Calculations on a 6-layer stack of WS2 in AbA BcB AbA BcB CaC BcB stacking (sites lettered from the bottom, anions in capitals) with rev-vdW-DF2 with spin-orbit coupling (remark: not checked against measurements) yield a share of the conduction band minimum on layer 5 from the bottom of 7 % and a share of the conduction band minimum on layer 6 from the bottom of 2 %.